Crystal  Case  Functional  Mean separation of the defect's carbon atom from 3 neighbouring tin atoms [Å]
tetragonal rutile SnO₂  C atom occupying an O lattice site (C_O), charge -1, C2v symmetry  HSE06 at r2SCAN's lattice  2.071